Ta impurity at the Σ9 (221)[1-10] symmetric tilt grain boundary in face-centered cubic Cu, Cu substitutional site, 3.4 Å off the boundary plane, 1 solute/0.77 nm²
functional: DFT (r2SCAN)
remark: this method missed its lab check
segregation energy from a substitutional site in bulk Cu (negative if bound): -0.20 eV